We ran DFT (PBEsol) on the nonpolar orthorhombic Pbcn polymorph of Hf₀.₅Zr₀.₅O₂ in which Sc occupies 6.25% of the metal positions and H occupies 3.12% of the anion positions (fully relaxed, single Hf₁₅Zr₁₅Sc₂O₆₂H₂ SQS) (remark: not checked against measurements) and found that its energy relative to the polar o-phase (Pca2_1) is 99.5 meV per formula unit.